Computed values

Compound & Symmetry & Case & Functional & Remark & Result \\
\hline
Ca3RhSn3 & C2/m & (110) surface, 8.4 Å film & HSE & - & density of states within about 0.2 eV of the Fermi energy 0.316 states/eV per atom \\
Cr8 Ru5 & - & film with its surfaces parallel to the (10$\bar{1}$1) planes, around 8 Å in thickness & LDA & - & density of states within about 0.2 eV of the Fermi energy 1.242 states/eV per atom \\
Ga2 Sr2 Zn1 & C2/m & - & HSE & - & density of states within about 0.2 eV of the Fermi energy 0.483 states/eV per atom \\
Hf6Sn2Ge & P-62m & (10-10) surface, 6.5 Å film & GGA-PBEsol & - & density of states within about 0.2 eV of the Fermi energy 1.321 states/eV per atom \\
Pd1 Pt1 Si2(010) slab & P2$_{1}$/m & 7.1 Å slab & r²SCAN & - & density of states within about 0.2 eV of the Fermi energy 0.336 states/eV per atom \\
Co2 Ir1 Rh1(100) slab & I$\bar{4}$m2 & 3.6 Å slab & vdW-DF-cx & - & density of states within about 0.2 eV of the Fermi energy 1.741 states/eV per atom; spin polarization around the Fermi energy -31.28 %; maximum local spin moment 1.915 μB \\
La1 Pt2 Zn2(100) slab & I4/mmm & 8.0 Å slab & r²SCAN & doubtful & density of states within about 0.2 eV of the Fermi energy 0.450 states/eV per atom \\
Mg3 Pd2 Pt1(101) slab & P4/mmm & 11.5 Å slab & MS-B86bl & - & density of states within about 0.2 eV of the Fermi energy 0.305 states/eV per atom \\